gaseous ScS, name: scandium monosulfide / binary-encounter-Bethe (BEB) theory on G0W0 levels//ωB97X-D3(BJ) (remark: not checked against measurements) / electron-impact ionisation rate coefficient for Maxwellian electrons at kT = 2 eV 1.5e-15 m³/s / electron-impact ionisation rate coefficient for Maxwellian electrons at kT = 3 eV 7.6e-15 m³/s / electron-impact ionisation rate coefficient for Maxwellian electrons at kT = 5 eV 3.1e-14 m³/s / electron-impact ionisation rate coefficient for Maxwellian electrons at kT = 10 eV 1.1e-13 m³/s
gaseous BF3(NCMe), name: (acetonitrile)trifluoroboron / binary-encounter-Bethe (BEB) theory on G0W0 levels//ωB97X-D3(BJ) (remark: not checked against measurements) / electron-impact ionisation rate coefficient for Maxwellian electrons at kT = 2 eV 3.7e-17 m³/s / electron-impact ionisation rate coefficient for Maxwellian electrons at kT = 3 eV 5.9e-16 m³/s / electron-impact ionisation rate coefficient for Maxwellian electrons at kT = 5 eV 6.5e-15 m³/s / electron-impact ionisation rate coefficient for Maxwellian electrons at kT = 10 eV 4.9e-14 m³/s
gaseous PH2Me, name: methylphosphine / binary-encounter-Bethe (BEB) theory on G0W0 levels//ωB97X-D3(BJ) (remark: not checked against measurements) / electron-impact ionisation rate coefficient for Maxwellian electrons at kT = 2 eV 2.4e-16 m³/s / electron-impact ionisation rate coefficient for Maxwellian electrons at kT = 3 eV 1.9e-15 m³/s / electron-impact ionisation rate coefficient for Maxwellian electrons at kT = 5 eV 1.2e-14 m³/s / electron-impact ionisation rate coefficient for Maxwellian electrons at kT = 10 eV 6e-14 m³/s
gaseous Ir(acac)(C2H4), name: (acetylacetonato)(ethylene)iridium / binary-encounter-Bethe (BEB) theory on G0W0 levels//ωB97X-D3(BJ) (remark: not checked against measurements) / electron-impact ionisation rate coefficient for Maxwellian electrons at kT = 2 eV 2.2e-15 m³/s / electron-impact ionisation rate coefficient for Maxwellian electrons at kT = 3 eV 1.2e-14 m³/s / electron-impact ionisation rate coefficient for Maxwellian electrons at kT = 5 eV 5.6e-14 m³/s / electron-impact ionisation rate coefficient for Maxwellian electrons at kT = 10 eV 2.4e-13 m³/s
gaseous Hf(OMe)3(OSiMe3), name: trimethoxo(trimethylsiloxo)hafnium / binary-encounter-Bethe (BEB) theory on G0W0 levels//ωB97X-D3(BJ) (remark: not checked against measurements) / electron-impact ionisation rate coefficient for Maxwellian electrons at kT = 2 eV 6.9e-16 m³/s / electron-impact ionisation rate coefficient for Maxwellian electrons at kT = 3 eV 6.1e-15 m³/s / electron-impact ionisation rate coefficient for Maxwellian electrons at kT = 5 eV 4.2e-14 m³/s / electron-impact ionisation rate coefficient for Maxwellian electrons at kT = 10 eV 2.3e-13 m³/s
gaseous CdH, name: cadmium monohydride / binary-encounter-Bethe (BEB) theory on G0W0 levels//ωB97X-D3(BJ) (remark: not checked against measurements) / electron-impact ionisation rate coefficient for Maxwellian electrons at kT = 2 eV 5.7e-16 m³/s / electron-impact ionisation rate coefficient for Maxwellian electrons at kT = 3 eV 2.9e-15 m³/s / electron-impact ionisation rate coefficient for Maxwellian electrons at kT = 5 eV 1.3e-14 m³/s / electron-impact ionisation rate coefficient for Maxwellian electrons at kT = 10 eV 4.9e-14 m³/s
gaseous BH2(OMe), name: methoxyborane / binary-encounter-Bethe (BEB) theory on G0W0 levels//ωB97X-D3(BJ) (remark: not checked against measurements) / electron-impact ionisation rate coefficient for Maxwellian electrons at kT = 2 eV 7.5e-17 m³/s / electron-impact ionisation rate coefficient for Maxwellian electrons at kT = 3 eV 8.4e-16 m³/s / electron-impact ionisation rate coefficient for Maxwellian electrons at kT = 5 eV 6.9e-15 m³/s / electron-impact ionisation rate coefficient for Maxwellian electrons at kT = 10 eV 4.2e-14 m³/s
gaseous MgCp(SiMe3), name: (cyclopentadienyl)(trimethylsilyl)magnesium / binary-encounter-Bethe (BEB) theory on Hartree-Fock orbitals with an ωB97M-V threshold (remark: not checked against measurements) / electron-impact ionisation rate coefficient for Maxwellian electrons at kT = 2 eV 1.4e-15 m³/s / electron-impact ionisation rate coefficient for Maxwellian electrons at kT = 3 eV 8.4e-15 m³/s / electron-impact ionisation rate coefficient for Maxwellian electrons at kT = 5 eV 4.4e-14 m³/s / electron-impact ionisation rate coefficient for Maxwellian electrons at kT = 10 eV 2e-13 m³/s
gaseous SiCl2(NCMe), name: (acetonitrile)dichlorosilicon / binary-encounter-Bethe (BEB) theory on G0W0 levels//ωB97X-D3(BJ) (remark: not checked against measurements) / electron-impact ionisation rate coefficient for Maxwellian electrons at kT = 2 eV 7.6e-16 m³/s / electron-impact ionisation rate coefficient for Maxwellian electrons at kT = 3 eV 5.2e-15 m³/s / electron-impact ionisation rate coefficient for Maxwellian electrons at kT = 5 eV 2.9e-14 m³/s / electron-impact ionisation rate coefficient for Maxwellian electrons at kT = 10 eV 1.4e-13 m³/s
gaseous MoCl4(PMe3), name: tetrachloro(trimethylphosphine)molybdenum / binary-encounter-Bethe (BEB) theory on G0W0 levels//ωB97X-D3(BJ) (remark: not checked against measurements) / electron-impact ionisation rate coefficient for Maxwellian electrons at kT = 2 eV 9.1e-16 m³/s / electron-impact ionisation rate coefficient for Maxwellian electrons at kT = 3 eV 7.3e-15 m³/s / electron-impact ionisation rate coefficient for Maxwellian electrons at kT = 5 eV 4.7e-14 m³/s / electron-impact ionisation rate coefficient for Maxwellian electrons at kT = 10 eV 2.4e-13 m³/s
gaseous RuF2(CO), name: carbonyldifluororuthenium / binary-encounter-Bethe (BEB) theory on G0W0 levels//ωB97X-D3(BJ) (remark: not checked against measurements) / electron-impact ionisation rate coefficient for Maxwellian electrons at kT = 2 eV 1.4e-16 m³/s / electron-impact ionisation rate coefficient for Maxwellian electrons at kT = 3 eV 1.4e-15 m³/s / electron-impact ionisation rate coefficient for Maxwellian electrons at kT = 5 eV 1e-14 m³/s / electron-impact ionisation rate coefficient for Maxwellian electrons at kT = 10 eV 6e-14 m³/s
gaseous Nb(O)Me2, name: dimethyloxoniobium / binary-encounter-Bethe (BEB) theory on G0W0 levels//ωB97X-D3(BJ) (remark: not checked against measurements) / electron-impact ionisation rate coefficient for Maxwellian electrons at kT = 2 eV 5.5e-16 m³/s / electron-impact ionisation rate coefficient for Maxwellian electrons at kT = 3 eV 3.7e-15 m³/s / electron-impact ionisation rate coefficient for Maxwellian electrons at kT = 5 eV 2.2e-14 m³/s / electron-impact ionisation rate coefficient for Maxwellian electrons at kT = 10 eV 1e-13 m³/s
gaseous WF, name: tungsten monofluoride / binary-encounter-Bethe (BEB) theory on G0W0 levels//ωB97X-D3(BJ) (remark: not checked against measurements) / electron-impact ionisation rate coefficient for Maxwellian electrons at kT = 2 eV 6.7e-16 m³/s / electron-impact ionisation rate coefficient for Maxwellian electrons at kT = 3 eV 3.8e-15 m³/s / electron-impact ionisation rate coefficient for Maxwellian electrons at kT = 5 eV 1.8e-14 m³/s / electron-impact ionisation rate coefficient for Maxwellian electrons at kT = 10 eV 7e-14 m³/s
gaseous Cu(acac)(NH3), name: (acetylacetonato)(ammine)copper / binary-encounter-Bethe (BEB) theory on G0W0 levels//ωB97X-D3(BJ) (remark: not checked against measurements) / electron-impact ionisation rate coefficient for Maxwellian electrons at kT = 2 eV 1.1e-15 m³/s / electron-impact ionisation rate coefficient for Maxwellian electrons at kT = 3 eV 6.5e-15 m³/s / electron-impact ionisation rate coefficient for Maxwellian electrons at kT = 5 eV 3.5e-14 m³/s / electron-impact ionisation rate coefficient for Maxwellian electrons at kT = 10 eV 1.7e-13 m³/s
gaseous CBrI, name: bromoiodomethylene / binary-encounter-Bethe (BEB) theory on G0W0 levels//ωB97X-D3(BJ) (remark: not checked against measurements) / electron-impact ionisation rate coefficient for Maxwellian electrons at kT = 2 eV 5.2e-16 m³/s / electron-impact ionisation rate coefficient for Maxwellian electrons at kT = 3 eV 3.8e-15 m³/s / electron-impact ionisation rate coefficient for Maxwellian electrons at kT = 5 eV 2.2e-14 m³/s / electron-impact ionisation rate coefficient for Maxwellian electrons at kT = 10 eV 9.9e-14 m³/s
gaseous IrCp(PH3), name: (cyclopentadienyl)(phosphine)iridium / binary-encounter-Bethe (BEB) theory on G0W0 levels//ωB97X-D3(BJ) (remark: not checked against measurements) / electron-impact ionisation rate coefficient for Maxwellian electrons at kT = 2 eV 2.6e-15 m³/s / electron-impact ionisation rate coefficient for Maxwellian electrons at kT = 3 eV 1.3e-14 m³/s / electron-impact ionisation rate coefficient for Maxwellian electrons at kT = 5 eV 5.8e-14 m³/s / electron-impact ionisation rate coefficient for Maxwellian electrons at kT = 10 eV 2.3e-13 m³/s